Computed values

| formula | symmetry | case | functional | remark | result |
|---|---|---|---|---|---|
| trigonal calcium lanthanum platinum arsenide CaLaPt2As2 | P-3m1, trigonal | - | r²SCAN | - | DOS near EF (about ±0.2 eV) 0.268 states/eV per atom |
| trigonal copper thorium antimonide Cu2ThSb2 | P-3m1, trigonal | - | r²SCAN | - | DOS near EF (about ±0.2 eV) 0.090 states/eV per atom |
| monoclinic Y4AsP2Se | P2/m, monoclinic | -0.75% equibiaxial strain in (001) | HSE06 | - | DOS near EF (about ±0.2 eV) 0.195 states/eV per atom; ΔE vs. the undeformed cell 1.407 meV per atom; avg. in-plane stress (+ = tension) -1.275 GPa |
| AlBAsSb | R3m | - | WC | doubtful: the cell's symmetry or starting geometry may have kept it from a lower structure | DOS near EF (about ±0.2 eV) 0.186 states/eV per atom; mean Fermi velocity ⟨vF⟩ 3.953 10⁵ m/s |
| tetragonal hafnium niobium arsenide Hf2NbAs | P4/mmm, tetragonal | - | PBEsol | - | DOS near EF (about ±0.2 eV) 0.586 states/eV per atom; mean Fermi velocity ⟨vF⟩ 4.242 10⁵ m/s; shear modulus (VRH average) 76.23 GPa; isotropic Young's modulus in the Voigt–Reuss–Hill (VRH) scheme 194.5 GPa; C11 237.4 GPa; C12 116.9 GPa |
| orthorhombic Cu2GeS2Se | Imm2, orthorhombic | +1% equibiaxial strain in (001) | r²SCAN | - | DOS near EF (about ±0.2 eV) 0.045 states/eV per atom; ΔE vs. the undeformed cell 1.139 meV per atom; avg. in-plane stress (+ = tension) 0.927 GPa |
| monoclinic Ga3AlNSb3 | Cm, monoclinic | - | PBEsol | - | DOS near EF (about ±0.2 eV) 0.190 states/eV per atom |
| tetragonal strontium cobalt silicide SrCoSi6 | P4/mmm, tetragonal | at the lattice parameters of SrCoAl6 | PBEsol | doubtful: a control may not isolate what it is meant to, or may not be quite as described | DOS near EF (about ±0.2 eV) 0.343 states/eV per atom |